| crystal | system | theory | remark | Arrhenius activation energy of desorption of the gaseous product (250 °C) [eV] | log10 of the rate constant of desorption of the gaseous product in s⁻¹ (250 °C) |
|---|---|---|---|---|---|
| amorphous HfO$_2$ with 6.7×10¹⁴ OH/cm² | reaction C2H5S* + H2O → EtSH + OH* at a full inhibitor layer of ethanethiol (bound by EtSH + OH* → C2H5S* + H2O; 3.3 per nm²), 1.19 nm² cell, gas at 10 Pa | transition-state theory on optB88-vdW//r2SCAN+rVV10 | r2SCAN+rVV10 missed its lab check on layers' densities and losses; one patch of a glass that a learned potential made; the reference surface relaxed to a lower form | 0.64 | 11.0 |
| amorphous SiO$_2$ with 4.1×10¹⁴ OH/cm² | reaction O-H* + Ru(acac)2(CO)2 → O-Ru(acac)(CO)2* + Hacac (Ru(acac)2(CO)2 = bis(acetylacetonato)dicarbonylruthenium) at a full inhibitor layer of bis(dimethylamino)dimethylsilane (bound by SiMe2(NMe2)2 + H* → SiC4H12N* + C2H7N; 2.1 per nm²), 1.45 nm² cell, gas at 10 Pa | transition-state theory on ωB97M-V//r2SCAN+rVV10 | not checked against measurements; one patch of a glass that a learned potential made; the slab has a lower form; with estimated vibrations | 1.23 | 7.0 |